Simulation summary

| crystal | symmetry | case | theory | remark | result |
|---|---|---|---|---|---|
| LuNi4Sn | F-43m | r2SCAN structure | HSE | - | G/A (ballistic) across (001) 0.468 ×10¹⁵ S/m²; G/A (ballistic) across (110) 0.497 ×10¹⁵ S/m²; G/A (ballistic) across (111) 0.505 ×10¹⁵ S/m² |
| zinc-blende GaP | F-43m | vacancy of Ga next to a vacancy of P, charge +1, spin 1/2, about Cs symmetry, nucleus: P with 3 Ga at 2.35 Å, with the most spin | HSE | - | spin density integrated over the atom's Voronoi cell 0.597 electrons; net s-electron spin within the atom's projector augmented-wave sphere 0.028 electrons; local p-channel spin population (PAW-sphere projection) 0.314 electrons; atomic d spin population ρd (PAW sphere) -0.002 electrons |
| bilayer of MoSSe (Se-Mo-S from the bottom) on MoSSe (S-Mo-Se from the bottom) midway between AbA BcB and AbA CaC stacking | - | stacking sequence read from the bottom up, capital letters denote anions | rev-vdW-DF2 | not checked against measurements; sensitive to the choice of valence shells | E − E(AbA BcB) 15.15 meV per unit cell; interlayer spacing d (between the facing atomic planes) 3.325 Å |
| the reaction SiCl2F2* → SiCl2F* + F* on Ni/Si-terminated NiSi(111) | - | - | RPBE//rev-vdW-DF2 | not checked against measurements | ΔrE for separately adsorbed species -1.03 eV |